DFT results

With vdW-DF2, we obtain for SiH₃(ads) on bare cubic-phase TaN(100), distorted (coverage 0.65 per nm², intact) (remark: the thin slab distorts; the surface is metastable, as it has a lower form; at best metastable, as a reacted form is lower in r2SCAN+rVV10) a shortest bond length between an Si atom of the adsorbate and an Ta atom of the surface of 2.65 angstrom.

With vdW-DF2, we obtain for Si2H6 adsorbed on bare Ta(110) (coverage 0.81 per nm², reacted: split into Si2H2 (on Ta) and 4 × H (on Ta), 4 Si-H bonds opened) a shortest bond length between an Si atom of the adsorbate and an Ta atom of the surface of 2.58 angstrom.